Calculated properties

We ran r²SCAN+rVV10 on a shorted capacitor of polar (Pca21) HfO2 (001) between Ti-ended TiB2(0001) electrodes (8 cation planes thick, AlB2-type TiB2 strained to fit the film, abrupt single-domain model, polarization counted from cubic fluorite, at the interface that the polarization points toward) (remark: not checked against measurements; the film reconstructed here) and found that its distance from the film's outermost cations to the electrode's first plane is 2.61 Å, its buckling of the electrode's first plane is 0.20 Å, its Bader charge of the nearer half of the electrode is 6.03 e/nm², its mean Bader charge of the film's outermost O is -1.39 e and its greatest height of the film's O beyond its outermost cations is 1.41 Å.
We ran r²SCAN+rVV10 on a shorted capacitor of polar (Pca21) Hf0.5Zr0.5O2 (001) on Ti-ended TiN(111) and under RuAl(110) (8 cation planes thick, ordered alloy, rock-salt TiN and CsCl-type RuAl strained to fit the film, abrupt single-domain model, polarization counted from cubic fluorite, polarized away from the top interface, at the interface that the polarization points toward) (remark: not checked against measurements; the film became distorted at an interface; the film reconstructed here) and found that its distance from the film's outermost cations to the electrode's first plane is 2.64 Å, its buckling of the electrode's first plane is 0.18 Å, its Bader charge of the nearer half of the electrode is 5.94 e/nm², its mean Bader charge of the film's outermost O is -1.41 e and its greatest height of the film's O beyond its outermost cations is 1.56 Å.
When an MFM capacitor at V = 0 (film: Pca21 Hf0.5Zr0.5O2 (111), both electrodes: Ru (0001)) (6 cation planes thick, ordered alloy, hcp Ru strained to fit the film, abrupt single-domain model, polarization counted from cubic fluorite, with Pt in place of the metal of the electrode's first plane at its top interface, polarized toward the top interface, at the interface that the polarization points away from) is calculated with r²SCAN+rVV10 (remark: not checked against measurements), the distance from the film's outermost cations to the electrode's first plane is 2.89 Å, the buckling of the electrode's first plane is 0.15 Å, the Bader charge of the nearer half of the electrode is 1.25 e/nm², the mean Bader charge of the film's outermost O is -1.24 e and the greatest height of the film's O beyond its outermost cations is 0.98 Å.
When an MFM capacitor at V = 0 (film: Pca21 HfO2 (111), both electrodes: Ru (0001)) (6 cation planes thick, hcp Ru strained to fit the film, abrupt single-domain model, polarization counted from cubic fluorite, with 1/2 H added for each outermost cation at its top interface, polarized away from the top interface, at the interface that the polarization points toward) is calculated with r²SCAN+rVV10 (remark: not checked against measurements), the distance from the film's outermost cations to the electrode's first plane is 2.80 Å, the buckling of the electrode's first plane is 0.16 Å, the Bader charge of the nearer half of the electrode is -0.76 e/nm², the mean Bader charge of the film's outermost O is -1.27 e and the greatest height of the film's O beyond its outermost cations is 0.79 Å.